In2Te3 (C2/m) was studied in PBE+D3(BJ), where its shortest distance from In to another atom equals 2.883 Å.

Sr2InTaO6 (C2/m) was studied in r2SCAN meta-GGA, where its shortest distance from In to another atom equals 2.150 Å.

AsIn2P (Cm) was studied in DFT (PBE), where its shortest distance from In to another atom equals 2.583 Å.